Task: estimate the rev-vdW-DF2 result for the reaction WOF4(g) + 2 H2O(g) → W(s) + 3/2 O2(g) + 4 HF(g) (remark: this method missed its lab check, putting depositions too far uphill).
Answer: reaction energy from total electronic energies 9.35 eV, free energy of reaction, ΔG_r, at 200 °C and a partial pressure of 1 bar for each gas 7.63 eV, free energy of reaction, ΔG_r, at 300 °C and a partial pressure of 1 bar for each gas 7.30 eV and free energy of reaction, ΔG_r, at 400 °C and a partial pressure of 1 bar for each gas 6.97 eV